Task: estimate the harmonic transition-state theory on RPBE//rev-vdW-DF2 result for the reaction Ti(N(CH3)2)(NH)* → Ti(HN(CH3)2)N* on N/Ti-terminated TiN(100).
Answer: lg(k_fwd/s⁻¹) at 200 °C -2.7, lg(k_fwd/s⁻¹) at 300 °C 0.1, lg(k_fwd/s⁻¹) at 400 °C 2.1 and base-10 logarithm of the reverse reaction rate constant in s⁻¹ at 300 °C 6.8

Task: estimate the harmonic transition-state theory on optB88-vdW//rev-vdW-DF2 result for the reaction SiF3I* → SiF2I* + F* on Si-terminated tetragonal WSi2(112) (remark: the same calculation in rev-vdW-DF2 missed its lab check on barriers).
Answer: lg(k_fwd/s⁻¹) at 200 °C 3.0, lg(k_fwd/s⁻¹) at 300 °C 4.7, lg(k_fwd/s⁻¹) at 400 °C 5.8, log₁₀(k_−1/s⁻¹), reverse step, per site with θ = 1 for each reacting adsorbate, T = 300 °C -5.3 and log10 of the reactive sticking probability at 300 °C -7.8

Task: estimate the harmonic transition-state theory on RPBE//rev-vdW-DF2 result for the reaction Ir(EtCp)(cod)* → Ir(EtCp)* + cod* on Al/Ir-terminated IrAl(110) (cod: 1,5-cyclooctadiene) (remark: the path may rise further; only an estimate, as no saddle converged; the reactant is unbound in this method, so this means little).
Answer: lg(k_fwd/s⁻¹) at 200 °C -6.5, lg(k_fwd/s⁻¹) at 300 °C -3.3 and lg(k_fwd/s⁻¹) at 400 °C -1.0

Q: What does harmonic transition-state theory on optB88-vdW//rev-vdW-DF2 give for the surface reaction AlH(CH3)2Cl(ads) + CoCl(ads) → AlH(CH3)Cl(ads) + Co(CH3)Cl(ads) on Al/Co-terminated CoAl(110) (remark: the same calculation in rev-vdW-DF2 missed its lab check on barriers; the program warned about an electronic state; a lower minimum lies just before the saddle; only an estimate, as no saddle converged; further bonds break past the saddle)?
A: The log10 of the forward rate constant in s⁻¹ at 200 °C, per site at unit coverages is 3.4, the log10 of the forward rate constant in s⁻¹ at 300 °C, per site at unit coverages is 4.8 and the log10 of the forward rate constant in s⁻¹ at 400 °C, per site at unit coverages is 5.8.

Task: estimate the harmonic transition-state theory on r2SCAN+rVV10//rev-vdW-DF2 result for CHNHCHC(ads) → CCHNHC(ads) + H(ads) on the Ni(111) surface (remark: the same calculation in rev-vdW-DF2 missed its lab check on barriers).
Answer: lg(k_fwd/s⁻¹) at 200 °C 9.9, lg(k_fwd/s⁻¹) at 300 °C 10.5, lg(k_fwd/s⁻¹) at 400 °C 10.9 and log₁₀(k_−1/s⁻¹), reverse step, per site with θ = 1 for each reacting adsorbate, T = 300 °C 7.0

Task: estimate the harmonic transition-state theory on rev-vdW-DF2 result for C2H4(ads) → 2 CH2(ads) on CoSi2(111) with Si termination (remark: this method missed its lab check on barriers; the barrier may be too low, as DFT didn't follow the whole path).
Answer: lg(k_fwd/s⁻¹) at 200 °C 5.9, lg(k_fwd/s⁻¹) at 300 °C 7.2, lg(k_fwd/s⁻¹) at 400 °C 8.1, log₁₀(k_−1/s⁻¹), reverse step, per site with θ = 1 for each reacting adsorbate, T = 300 °C 6.3 and log10 of the reactive sticking probability at 300 °C -3.5

Q: What does harmonic transition-state theory on r2SCAN+rVV10//rev-vdW-DF2 give for the reaction Ti(CH3)2* → Ti(CH2)(CH3)* + H* on Si-terminated C54-TiSi2(111) (remark: the same calculation in rev-vdW-DF2 missed its lab check on barriers)?
A: The lg(k_fwd/s⁻¹) at 200 °C is 2.1, the lg(k_fwd/s⁻¹) at 300 °C is 3.7, the lg(k_fwd/s⁻¹) at 400 °C is 4.9 and the log₁₀(k_−1/s⁻¹), reverse step, per site with θ = 1 for each reacting adsorbate, T = 300 °C is 3.6.

Task: estimate the harmonic transition-state theory on rev-vdW-DF2 result for the reaction Ru(C6H6)(chd)* → Ru(chd)* + C6H6* on Ru(0001) precovered with 7.5 NH per nm² (1.59 nm² cell, chd: 1,3-cyclohexadiene) (remark: this method missed its lab check on clean surfaces' barriers; the path may rise further; only an estimate, as no saddle converged; may be too fast, as any rise to the separated fragments isn't counted).
Answer: lg(k_fwd/s⁻¹) at 200 °C -3.1, lg(k_fwd/s⁻¹) at 300 °C -0.4, lg(k_fwd/s⁻¹) at 400 °C 1.5 and base-10 logarithm of the reaction probability per incident gas molecule at 300 °C, if not blocked by the layer -11.1

Task: estimate the harmonic transition-state theory on RPBE//rev-vdW-DF2 result for CH2C(O)CHNCH2O(ads) → CH2C(O)CHNCHO(ads) + H(ads) on the Cu(111) surface.
Answer: lg(k_fwd/s⁻¹) at 200 °C 1.7, lg(k_fwd/s⁻¹) at 300 °C 3.6, lg(k_fwd/s⁻¹) at 400 °C 5.0 and log₁₀(k_−1/s⁻¹), reverse step, per site with θ = 1 for each reacting adsorbate, T = 300 °C 3.9

Q: What does harmonic transition-state theory on rev-vdW-DF2 give for MoCl4* + Al* -> MoCl3* + AlCl* on Mo (111) (remark: this method missed its lab check on barriers; only an estimate, as no saddle converged)?
A: The log10 of the forward rate constant in s⁻¹ at 200 °C, per site at unit coverages is 6.7, the log10 of the forward rate constant in s⁻¹ at 300 °C, per site at unit coverages is 8.0, the log10 of the forward rate constant in s⁻¹ at 400 °C, per site at unit coverages is 8.8 and the log₁₀(k_−1/s⁻¹), reverse step, per site with θ = 1 for each reacting adsorbate, T = 300 °C is -7.7.

Task: estimate the harmonic transition-state theory on optB88-vdW//rev-vdW-DF2 result for splitting of CHCHC* into co-products CHC* and CH* on the (111) face of rhodium (remark: the same calculation in rev-vdW-DF2 missed its lab check on barriers).
Answer: lg(k_fwd/s⁻¹) at 200 °C 1.7, lg(k_fwd/s⁻¹) at 300 °C 3.8, lg(k_fwd/s⁻¹) at 400 °C 5.2 and log₁₀(k_−1/s⁻¹), reverse step, per site with θ = 1 for each reacting adsorbate, T = 300 °C 2.7

Q: What does harmonic transition-state theory on r2SCAN+rVV10//rev-vdW-DF2 give for the reaction Ir(MeCp)(cod)* + O* → Ir(MeCp)* + cyclo[CH(O)CH2CH2CHCHCH2CH2CH]* on Ir(211) (cod: 1,5-cyclooctadiene) (remark: the same calculation in rev-vdW-DF2 missed its lab check on barriers; a much lower path may exist)?
A: The log10 of the forward rate constant in s⁻¹ at 200 °C, per site at unit coverages is -20.0, the log10 of the forward rate constant in s⁻¹ at 300 °C, per site at unit coverages is -13.9, the log10 of the forward rate constant in s⁻¹ at 400 °C, per site at unit coverages is -9.7 and the log₁₀(k_−1/s⁻¹), reverse step, per site with θ = 1 for each reacting adsorbate, T = 300 °C is -19.0.

Q: What does harmonic transition-state theory on rev-vdW-DF2 give for the reaction CH3* → CH2* + H* on Si-terminated NiSi2(111) (remark: this method missed its lab check on barriers)?
A: The lg(k_fwd/s⁻¹) at 200 °C is -6.0, the lg(k_fwd/s⁻¹) at 300 °C is -2.8, the lg(k_fwd/s⁻¹) at 400 °C is -0.5 and the log₁₀(k_−1/s⁻¹), reverse step, per site with θ = 1 for each reacting adsorbate, T = 300 °C is 5.9.

Task: estimate the harmonic transition-state theory on optB88-vdW//rev-vdW-DF2 result for the reaction CH3CH(C)NC(CH3)NCH(CH)CH3* → CH3CH(CH)NC(CH3)N* + CH3CHC* on Co(0001) (remark: the same calculation in rev-vdW-DF2 missed its lab check on barriers).
Answer: lg(k_fwd/s⁻¹) at 200 °C 7.4, lg(k_fwd/s⁻¹) at 300 °C 8.4, lg(k_fwd/s⁻¹) at 400 °C 9.2 and log₁₀(k_−1/s⁻¹), reverse step, per site with θ = 1 for each reacting adsorbate, T = 300 °C 2.6

Task: estimate the harmonic transition-state theory on optB88-vdW//rev-vdW-DF2 result for Al–Cl bond cleavage (Al(N(CH3)2)2Cl* → Al(N(CH3)2)2* + Cl*) on the Al/Sc termination of Al3Sc(111) (remark: the same calculation in rev-vdW-DF2 missed its lab check on barriers).
Answer: lg(k_fwd/s⁻¹) at 200 °C 9.1, lg(k_fwd/s⁻¹) at 300 °C 10.0, lg(k_fwd/s⁻¹) at 400 °C 10.6, log₁₀(k_−1/s⁻¹), reverse step, per site with θ = 1 for each reacting adsorbate, T = 300 °C 8.9 and log10 of the reactive sticking probability at 300 °C 0.0

Task: estimate the harmonic transition-state theory on optB88-vdW//rev-vdW-DF2 result for the reaction CH3CHO(a) → CH3CO(a) + H(a) on IrSi(011), Si termination, b < a < c axis convention (remark: the same calculation in rev-vdW-DF2 missed its lab check on barriers).
Answer: lg(k_fwd/s⁻¹) at 200 °C 7.8, lg(k_fwd/s⁻¹) at 300 °C 8.8, lg(k_fwd/s⁻¹) at 400 °C 9.4, log₁₀(k_−1/s⁻¹), reverse step, per site with θ = 1 for each reacting adsorbate, T = 300 °C 7.2 and log10 of the reactive sticking probability at 300 °C 0.0

Task: estimate the harmonic transition-state theory on rev-vdW-DF2 result for *CO2 → *CO + *O on Mo3Si(110) (Si-terminated) (remark: this method missed its lab check on barriers).
Answer: lg(k_fwd/s⁻¹) at 200 °C 10.2, lg(k_fwd/s⁻¹) at 300 °C 10.9, lg(k_fwd/s⁻¹) at 400 °C 11.3, log₁₀(k_−1/s⁻¹), reverse step, per site with θ = 1 for each reacting adsorbate, T = 300 °C -0.3 and log10 of the reactive sticking probability at 300 °C -2.0

Task: estimate the harmonic transition-state theory on r2SCAN+rVV10//rev-vdW-DF2 result for the reaction MoH(Cp)* → Mo(Cp)* + H* on Mo/N-terminated β-Mo2N(001) (remark: the same calculation in rev-vdW-DF2 missed its lab check on barriers).
Answer: lg(k_fwd/s⁻¹) at 200 °C 7.0, lg(k_fwd/s⁻¹) at 300 °C 8.2, lg(k_fwd/s⁻¹) at 400 °C 9.1 and log₁₀(k_−1/s⁻¹), reverse step, per site with θ = 1 for each reacting adsorbate, T = 300 °C 10.5

Task: estimate the harmonic transition-state theory on r2SCAN+rVV10//rev-vdW-DF2 result for the dissociation of SiCl3I* into SiCl3* and I* on the Si-terminated TiSi(210) surface (lattice parameters b < c < a) (remark: the same calculation in rev-vdW-DF2 missed its lab check on barriers).
Answer: lg(k_fwd/s⁻¹) at 200 °C 10.0, lg(k_fwd/s⁻¹) at 300 °C 10.4, lg(k_fwd/s⁻¹) at 400 °C 10.7, log₁₀(k_−1/s⁻¹), reverse step, per site with θ = 1 for each reacting adsorbate, T = 300 °C -3.7 and log10 of the reactive sticking probability at 300 °C -0.1

Task: estimate the harmonic transition-state theory on optB88-vdW//rev-vdW-DF2 result for the CHOH* → CH* + OH* step on Si-terminated RhSi(011), MnP prototype, with b < a < c (remark: the same calculation in rev-vdW-DF2 missed its lab check on barriers).
Answer: lg(k_fwd/s⁻¹) at 200 °C 7.9, lg(k_fwd/s⁻¹) at 300 °C 8.7, lg(k_fwd/s⁻¹) at 400 °C 9.3 and log₁₀(k_−1/s⁻¹), reverse step, per site with θ = 1 for each reacting adsorbate, T = 300 °C 1.0

Q: What does harmonic transition-state theory on optB88-vdW//rev-vdW-DF2 give for BF2(ads) → BF(ads) + F(ads) on the W(110) surface (remark: the same calculation in rev-vdW-DF2 missed its lab check on barriers)?
A: The lg(k_fwd/s⁻¹) at 200 °C is 9.5, the lg(k_fwd/s⁻¹) at 300 °C is 10.0, the lg(k_fwd/s⁻¹) at 400 °C is 10.4 and the log₁₀(k_−1/s⁻¹), reverse step, per site with θ = 1 for each reacting adsorbate, T = 300 °C is 5.2.

Q: What does harmonic transition-state theory on r2SCAN+rVV10//rev-vdW-DF2 give for the reaction HfCl4* → HfCl3* + Cl* on Hf/N-terminated HfN(100) (remark: the same calculation in rev-vdW-DF2 missed its lab check on barriers; the program warned about an electronic state)?
A: The lg(k_fwd/s⁻¹) at 200 °C is 0.7, the lg(k_fwd/s⁻¹) at 300 °C is 2.9, the lg(k_fwd/s⁻¹) at 400 °C is 4.4, the log₁₀(k_−1/s⁻¹), reverse step, per site with θ = 1 for each reacting adsorbate, T = 300 °C is 7.6 and the log10 of the reactive sticking probability at 300 °C is 0.0.

Q: What does harmonic transition-state theory on RPBE//rev-vdW-DF2 give for *AlClF2 → *AlF2 + *Cl on Al3Ti(110) (Al-terminated)?
A: The lg(k_fwd/s⁻¹) at 200 °C is 8.6, the lg(k_fwd/s⁻¹) at 300 °C is 9.4, the lg(k_fwd/s⁻¹) at 400 °C is 9.9, the log₁₀(k_−1/s⁻¹), reverse step, per site with θ = 1 for each reacting adsorbate, T = 300 °C is 11.8 and the log10 of the reactive sticking probability at 300 °C is 0.0.

Task: estimate the harmonic transition-state theory on optB88-vdW//rev-vdW-DF2 result for Me-amd* + SiI2* formation from SiI2N(C(CH3)(NCH3))(CH3)* on (100)-oriented, Co/Si-terminated CoSi (Me-amd: N,N'-dimethylacetamidinate) (remark: the same calculation in rev-vdW-DF2 missed its lab check on barriers; further bonds break past the saddle).
Answer: lg(k_fwd/s⁻¹) at 200 °C 12.1, lg(k_fwd/s⁻¹) at 300 °C 12.3, lg(k_fwd/s⁻¹) at 400 °C 12.4 and log₁₀(k_−1/s⁻¹), reverse step, per site with θ = 1 for each reacting adsorbate, T = 300 °C 3.4